HSE06 predicts that a Mn–O defect pair (Mn_Ga–O_N) in wurtzite GaN (P6_3mc) (charge 0, spin 5/2, about Cs symmetry, nucleus: Ga with 4 N at 1.90 to 1.96 Å, 3.19 Å from the atom with the most spin, mean of 2 alike) has a ⁶⁹Ga quadrupolar coupling constant CQ of -11.4 MHz, a quadrupole asymmetry parameter of 0.59, a Voronoi spin population of the atom of 0.010 electrons, a s-projected spin magnetization within the atom's PAW sphere of 0.002 electrons, a net p-electron spin within the atom's projector augmented-wave sphere of 0.003 electrons and a Nd↑ − Nd↓ in the atom's PAW sphere of 0.003 electrons.